Within r2SCAN meta-GGA, Pr2Co2Al (C2/c) is found to have a shear modulus of 24 GPa and a modulus of elasticity of 65 GPa. Within the RPA on formation and cohesion (on r2SCAN's orbitals), LiSc$_{2}$O$_{3}$ (Cmcm) is found to have an E$_{f}$ (RPA) of -3.19 eV atom⁻¹ and a RPA cohesive energy of 5.97 eV atom⁻¹. SrZnNiO$_{3}$ (Cmcm) was studied in r2SCAN+U, where its volume per atom equals 12.3 Å³/atom. Within r2SCAN+U, Ni$_{3}$MoO$_{6}$ (P2$_{1}$/c) is found to have a theoretical density of 5.83 g/cm3 and a signed distance to the hull of all other phases (positive above) of 36 meV per atom. Ti$_{2}$NbMo (Fm$\bar{3}$m) was studied in r2SCAN meta-GGA, where its theoretical density equals 7.18 g/cm3, its signed distance to the hull of all other phases (positive above) equals 136 meV per atom, its cohesive energy (E$_{coh}$) equals 5.29 eV atom⁻¹ and its density of states at the Fermi level equals 1.91 per eV per atom. a (001)-oriented Fr$_{4}$RaSr$_{2}$CaBi$_{4}$ surface (Pmn2$_{1}$) was studied in r2SCAN+rVV10, where its E$_{surf}$ equals 0.38 J m-2. GaMoO$_{3}$ (R$\bar{3}$) was studied in r2SCAN+U, where its theoretical density equals 6.56 g/cm3 and its signed distance to the hull of all other phases (positive above) equals 25 meV per atom. Within DFT (PBEsol), the (312) surface of FeGe2 (I4/mcm) is found to have a vacuum work function of 4.48 eV. HfSn3 (C222) was studied in r2SCAN meta-GGA, where its net magnetic moment μ equals 0.00 μ_B/atom. LiNi$_{3}$(PO$_{4}$)$_{2}$ (P$\bar{1}$) was studied in r2SCAN+U, where its volume per atom equals 9.3 Å³/atom. NbMn$_{4}$Al$_{8}$ (I4/mmm) was studied in r2SCAN meta-GGA, where its formation energy from the elements equals -0.25 eV atom⁻¹. YPd3Bi3 (Cmc21) was studied in r2SCAN+rVV10, where its net magnetic moment μ equals 0.00 μ_B/atom.